Computed values

Calculations on the etch step (*O)2SiF2 + HBr(g) → (*O)SiBrF2 + *OH (HBr breaking the Si-O back bond; once the site has reacted with 1 HF) on α-cristobalite SiO2(101) with 4.9 single silanols per nm² (1.63 nm² cell) with RPBE//r2SCAN+rVV10 (remark: r2SCAN+rVV10 missed its lab check on barriers) yield an activation barrier relative to the adsorbed reactants of 1.53 eV, a relative TS energy (separated reactants = 0) of 1.48 eV and a reverse barrier of 0.73 eV.
With ωB97M-V//r2SCAN+rVV10, we obtain for the reaction Si-H* + AlMe2(OiPr) → Si-AlMe(OiPr)* + CH4 (ligand exchange on a hydrogen-ended surface) on Si(100)-(2×1), with one H on each dimer atom (1.18 nm² cell) (remark: not checked against measurements) an activation barrier relative to the adsorbed state of 1.48 eV, a saddle-point energy relative to the separated reactants of 0.84 eV, a reverse barrier height with respect to the products in their adsorbed state of 1.85 eV and an overall reaction barrier, maximum energy rise from any state to a subsequent state, including product desorption of 1.48 eV.
With rev-vdW-DF2//r2SCAN+rVV10, we obtain for the reaction H* + H* → H2(g) (recombinative desorption) at the two atoms of the upper terrace's last dimer (Ge-H and Ge-H) on otherwise clean Si(001)-2×1 with rebonded SB steps (4.73 nm² cell) (remark: r2SCAN+rVV10 missed its lab check on barriers; the steps were kept buckled, though a level form with spins is lower in some methods) an activation energy of 1.63 eV.
Calculations on the reaction [C11H19O2]* + RuO4 → [C11H19O2]O2RuO2* at a full inhibitor layer of 2,2,6,6-tetramethyl-3,5-heptanedione (enol) (bound by Hthd + NH2* → C11H19O2* + NH3; 1.7 per nm²) on amorphous Si3N4 with 4.3 NH2 and 4.3 NH per nm² (1.16 nm² cell) with optB88-vdW//r2SCAN+rVV10 (remark: not checked against measurements; its edge-sharing tetrahedra may be unusually reactive; its electronic state is in doubt; one patch of a glass that a learned potential made; the slab has a lower form) yield an activation energy from the adsorbed state of 1.12 eV.
Calculations on the etch step (*C)3SiH + HF(g) → (*C)3SiF + H2(g) (HF replacing H) on 4H-SiC(0001) slab whose top-layer Si atoms are each capped with a single H (simulation box with 0.98 nm² in-plane area) with RPBE//r2SCAN+rVV10 (remark: r2SCAN+rVV10 missed its lab check on barriers; on the hexagonally stacked one of this polytype's two terraces) yield an activation barrier relative to the adsorbed reactants of 1.74 eV, a relative TS energy (separated reactants = 0) of 1.75 eV and an energy barrier for the back reaction from the adsorbed product complex of 2.88 eV.